DFT results

crystal; symmetry; system; method; result
VTeF2; P4/mmm, tetragonal; lattice parameters set to TaTeF2 values; DFT (PBEsol); "average nearest-neighbor distance ⟨dNN⟩ 2.186 angstrom; average of the 4 shortest interatomic distances from the V site 2.024 angstrom"
Ga3YN4; Pc, monoclinic; -; GFN1-xTB (tight binding); V/N 12 A^3/atom